compound & case & functional & remark & mean phonon scattering rate at 2 THz due solely to defect-induced IFC changes [ns⁻¹] & mean phonon scattering rate at 3 THz due solely to defect-induced IFC changes [ns⁻¹] & mean phonon scattering rate at 4 THz due solely to defect-induced IFC changes [ns⁻¹] & mean phonon scattering rate at 6 THz due solely to defect-induced IFC changes [ns⁻¹] & mean phonon scattering rate at 8 THz due solely to defect-induced IFC changes [ns⁻¹] & mean phonon scattering rate at 12 THz due solely to defect-induced IFC changes [ns⁻¹] \\
\hline
beta-silicon carbide & selenium atom occupying a carbon lattice site ($\mathrm{Se_{C}}$), 1 × 10²⁰ cm⁻³ defects in the +1 charge state, 1 unpaired electron each, excluding scattering by free carriers & r2SCAN + T-matrix and Boltzmann transport & this method missed its lab check on dopants that give free carriers; the defect's scattering is probably a little low; leaves out scattering by the defect's spin or reorientation; sensitive to a small gap between the defect's levels & 0.044 & 0.28 & 1.2 & 13 & 130 & 73 \\